Simulation summary

1. PtTiF₆ (R-3): r2SCAN largest atomic moment 1.33 μB, magnetisation 0.00 T, lead of parallel spins over the best other order -13.5 meV per magnetic atom
2. V₂BO₄ (Fd-3m): r2SCAN+U largest atomic moment 1.68 μB, magnetisation 0.00 T, size of the spin polarisation at Fermi level 0.0 %, lead of parallel spins over the best other order -337 meV per magnetic atom
3. mawsonite Cu₆Fe₂SnS₈: r2SCAN largest atomic moment 3.14 μB, magnetisation 0.00 T, lead of parallel spins over the best other order -215 meV per magnetic atom
4. MnBeGe (P63/mmc): r2SCAN largest atomic moment 3.65 μB, magnetisation 0.00 T, size of the spin polarisation at Fermi level 0.0 %, lead of parallel spins over the best other order -152 meV per magnetic atom
5. SrMnIrO6 (P312): r2SCAN+U largest atomic moment 2.58 μB, magnetisation 0.00 T, lead of parallel spins over the best other order -116 meV per magnetic atom
6. MnB2O4 (Ama2): r2SCAN+U largest atomic moment 4.18 μB, magnetisation 0.00 T, lead of parallel spins over the best other order -7 meV per magnetic atom
7. CrGeO₄ (I4₁md): r2SCAN+U largest atomic moment 1.84 μB, magnetisation 0.41 T, size of the spin polarisation at Fermi level 100 %, lead of parallel spins over the best other order 30 meV per magnetic atom
8. NaEu(CO₃)₂ (R-3): r2SCAN (remark: the magnetic order is undecided) largest atomic moment 6.03 μB, magnetisation 0.56 T, lead of parallel spins over the best other order 0.0 meV per magnetic atom